Computed values

When perovskite SrTiO3 with 1 Sr vacancy and 1 O vacancy in 4 formula units (lowest arrangement found, stress-free, space group Cm, pseudocubic axes a ≤ b ≤ c, single domain at 0 K and fixed strain) is calculated with DFT (LDA) (remark: the same calculation in r2SCAN+rVV10 missed its lab check; functionals disagree on whether it's polar; the cell is polar, so this may be a frozen ferroelectric's response; omits the quantum motion that keeps real SrTiO3 non-polar), the permittivity between fields of ±1 MV/cm (along c) is 97.5, the polarization induced by 1 MV/cm (along c) is 8.54 μC/cm² and the energy density stored at 1 MV/cm (along c) is 2.78 J/cm³. When B19 AuCd in Pmma, no. 51 (J ⟂ [1-10] within the (111) surface plane, single crystal, Fuchs-Sondheimer-type diffuse surfaces with p = 0) is calculated with r2SCAN + a Boltzmann size-effect model (remark: not checked against measurements; its bulk resistivity comes from a calculation that missed its lab check), the thin-film resistivity at 295 K (5 nm thick) is 15.9 μΩ cm, the thin-film resistivity at 295 K (10 nm thick) is 12.2 μΩ cm and the thin-film resistivity at 295 K (20 nm thick) is 10.1 μΩ cm. When GaN (wurtzite), La content 33.3% of cation sites ((0001) film, +1% epitaxial strain, one Ga32La16N48 SQS supercell) is calculated with DFT-PBEsol (remark: the same calculation in HSE06 missed its lab check), the computed band gap (counting any defect levels) is 1.10 eV. When a defect pair of substitutional C and H in an interstitial position in Si-I (charge -1, atom: Si with 3 Si at 2.29 to 2.30 Å, 2.0 Å from the defect) is calculated with r2SCAN ΔSCF (remark: such values missed their lab check; one k-point can split like atoms by about 0.3 eV; the frozen core may make Si's shifts 10 to 20% too large), the core-level Si 2p binding-energy shift (relative to the perfect crystal) is -1.44 eV, the initial-state part of the Si 2p shift (relative to the perfect crystal) is -1.06 eV and the final-state (screening) part of the Si 2p shift (relative to the perfect crystal) is -0.38 eV.